compound & system & method & remark & defect-induced initial-state Si 2p core-level shift for one atom 0.0 Å from the defect center [eV] & defect-induced initial-state O 1s core-level shift for one atom 1.6 Å from the defect center [eV] & initial-state contribution to the defect-induced Si 2p binding-energy shift ΔE$_{B}$, averaged over 2 atoms at a distance of 2.3 Å from the defect center [eV] & defect-induced initial-state Si 2p core-level shift for one atom 3.0 Å from the defect center [eV] & defect-induced initial-state Si 2p core-level shift for one atom 3.2 Å from the defect center [eV] & defect-induced initial-state Si 2p core-level shift for one atom 3.4 Å from the defect center [eV] \\
\hline
HfO$_{2}$/SiO$_{2}$ doped with Al on (001)-oriented Si & Si dangling bond (backed by two Si and one O) (charge +1; 1.0 Å into the Si from the Si/SiO2 interface at the channel's lower face; nearest its centre are Si at 0.0 Å, O at 1.6 Å and Si at 2.3 Å) in a stack & PBEsol on HSE06 geometries & atoms' shifts narrowly missed their lab check; one small model of the interface & 1.37 & 0.96 & 0.67 & 0.46 & 0.52 & 0.45 \\